First-principles data

| Compound | Space group | Theory | Remark | Magnetization M [μ_B/atom] |
|---|---|---|---|---|
| NaMnPd2O6 | C2/m | r2SCAN+U | the magnetic order is undecided | 0.40 |